{"compound": "Sr9In3O2", "space_group": "P-3", "system": "Pb_In (site 1 of 2), 1 out of 9", "method": "r²SCAN+SOC", "ΔE_sub [eV]": -0.92}
{"compound": "YNi6Ge6", "space_group": "P6/mmm", "system": "(10-11)-oriented surface, 7.7-Å-thick slab", "method": "DFT (PBEsol)", "specific surface energy [J/m^2]": 1.42}
{"compound": "TaNb2Al9", "space_group": "C2/m", "system": "(110) surface, 10.5 Å film", "method": "BEEF-vdW", "DOS within ~0.2 eV of EF [states/eV per atom]": 0.386}
{"compound": "Ba2SrCa", "space_group": "F-43m", "system": "(110) surface, 16.6 Å film", "method": "r2SCAN meta-GGA", "vacuum work function [eV]": 2.57}
{"compound": "Ba2SrO3", "space_group": "Fddd", "system": "Cl_O (site 1 of 2), 1 out of 12", "method": "DFT (PBEsol)", "ΔE_sub [eV]": 1.97}
{"compound": "MoNi2Si3", "space_group": "R3m", "method": "HSE06 hybrid DFT", "remark": "doubtful: it includes the strain energy of another functional's geometry", "formation energy [eV atom⁻¹]": -0.21}
{"compound": "ZrCu5Al7", "space_group": "C2", "system": "neutral Al vacancy (next to 5 Al, 5 Cu and 2 Zr), 26-atom cell, from the pure elements", "method": "HSE06 hybrid DFT", "remark": "doubtful: it includes the strain energy of another functional's geometry", "energy of formation [eV]": 1.44}
{"compound": "SrLa5Ag6", "space_group": "Cmmm", "method": "r2SCAN meta-GGA", "DOS within ~0.4 eV of EF [states/eV per atom]": 0.880}
{"compound": "Ti2MnFe", "space_group": "Fm-3m", "method": "r²SCAN+rVV10", "DOS within ~0.4 eV of EF [states/eV per atom]": 0.719, "spin polarisation in the vicinity of the Fermi level [%]": -62.02, "maximum local spin moment [μ_B]": 0.943}
{"compound": "In6Ga2PtO8", "space_group": "Fm-3m", "method": "r2SCAN meta-GGA", "K0 [GPa]": 144}
{"compound": "Cs2SrSn2S4", "space_group": "C2/m", "system": "(110)-oriented surface, 7.9-Å-thick slab", "method": "rSCAN", "remark": "doubtful: it includes the strain energy of another functional's geometry", "specific surface energy [J/m^2]": 0.19}
{"compound": "Zr2Ta3WC6", "space_group": "P-3m1", "system": "neutral Zr vacancy, 36-atom cell", "method": "r2SCAN meta-GGA", "DOS within ~0.4 eV of EF [states/eV per atom]": 0.237}
{"compound": "MgZr2Ir3", "space_group": "P4/mmm", "method": "HSEsol", "DOS within ~0.4 eV of EF [states/eV per atom]": 0.375}
{"compound": "Li2PbGeSe4", "space_group": "I-42m", "method": "DFT (PBEsol)", "formation energy [eV atom⁻¹]": -0.71}
{"compound": "TaPd8", "space_group": "I4/mmm", "system": "(100)-oriented surface, 12.4-Å-thick slab", "method": "EAM (force field)", "specific surface energy [J/m^2]": 1.62}
{"compound": "HfZr4TiN6", "space_group": "Pm", "system": "neutral V_Zr (site 4 of 4), periodic cell with 24 atoms", "method": "v2-sregTM", "DOS within ~0.4 eV of EF [states/eV per atom]": 0.307}
{"compound": "Al3GaAs4", "space_group": "P-43m", "method": "DFT (PBEsol)", "K0 [GPa]": 72}
{"compound": "MgNi4P2", "space_group": "R-3m", "system": "(11-20)-oriented surface, 9.4-Å-thick slab", "method": "SOGGA", "remark": "doubtful: it includes the strain energy of another functional's geometry", "specific surface energy [J/m^2]": 1.74}
{"compound": "ordered ZrS1.5Se0.5", "system": "P_S (site 1 of 3) in a sheet, 1 out of 18", "method": "optPBE-vdW", "remark": "doubtful: it includes the strain energy of another functional's geometry", "ΔE_sub [eV]": 2.60}
{"compound": "YInSe3", "space_group": "R3m", "system": "sheet, 1 layer", "method": "mTASK", "remark": "doubtful", "electron affinity [eV]": 3.55}
{"compound": "TiV2Ir", "space_group": "Ama2", "system": "(110)-oriented surface, 3.9-Å-thick slab", "method": "r²SCAN+SOC", "vacuum work function [eV]": 3.78}
{"compound": "Ca4BiTe2Br", "space_group": "I4/mmm", "system": "(100)-oriented surface, 6.3-Å-thick slab", "method": "DFT (PBEsol)", "ionization energy [eV]": 4.35}
{"compound": "Cs2SnBrI3", "space_group": "Immm", "system": "(100) surface, 11.5 Å film", "method": "HISS", "ionization energy [eV]": 5.13}
{"compound": "Li2CeN2", "space_group": "P-3m1", "system": "(10-11)-oriented surface, 10.7-Å-thick slab", "method": "HSE06 hybrid DFT", "calculated bandgap [eV]": 2.60}